Within r2SCAN, Pd2AgAu [Imma] is found to have a calculated band gap of 0.00 eV.